DFT results

Task: estimate the PBEsol on HSE06 geometries result for a rhenium-for-aluminum substitution (ReAl) in α-Al2O3 [#167] (charge -1, spin 1/2, about C1 symmetry, nucleus: Al with 6 O at 1.85 to 2.00 Å, 3.55 Å from the atom with the most spin) (remark: the isotropic part lacks core polarization).
Answer: isotropic component of the aluminum-27 hyperfine interaction 22.9 MHz and axial part b of the aluminum-27 hyperfine interaction (A∥ = A_iso + 2b) 1.44 MHz

Q: What does PBEsol on HSE06 geometries give for a vacancy–calcium defect pair (VN–CaAl) in wurtzite AlN [#186] (charge +1, spin 1/2, about Cs symmetry, nucleus: Al with 4 N at 1.85 to 1.91 Å, 2.94 Å from the atom with the most spin, mean of 2 alike) (remark: the isotropic part lacks core polarization)?
A: The isotropic component of the aluminum-27 hyperfine interaction is 11.1 MHz and the axial part b of the aluminum-27 hyperfine interaction (A∥ = A_iso + 2b) is 0.78 MHz.